First-principles data

PBEsol run on epsilon-FeSi(001) [P2₁3, #198], 11.1 Å film (remark: doubtful) finished: work function = 4.6 eV
LDA run on Co2Ni3 [Immm], (001) surface, 6.1 Å film finished: work function = 4.3 eV
LDA run on Y₄AgHg₂In(112̄0) [R3̄m, #166], 12.9 Å film finished: work function = 3.2 eV
optB88-vdW run on NaCl-type YSb(110), 8.7 Å film finished: work function = 3.9 eV